DFT results

1. Si vacancy with added 4 H near the interface of SiO2 on 4H-SiC(11-20), 2.3 Å into the 4H-SiC from interface 1: hybrid DFT (HSE06) (remark: one site in one model; not checked against measurements) binding energy (positive if bound) relative to 4 separate atoms of interstitial H 6.8 Å into the 4H-SiC (Fermi level at the CBM of 4H-SiC) 9.13 eV
2. hydroxylated α-Al2O3(0001), with 15.3 bridging OH per nm², reaction O-H* + TiI4 → O-TiI3* + HI (first ligand exchange), in-plane supercell area of 1.37 nm²: r2SCAN+rVV10 post-step minus pre-step surface dipole moment per cell (outward positive, any released gas excluded) -1.32 e Å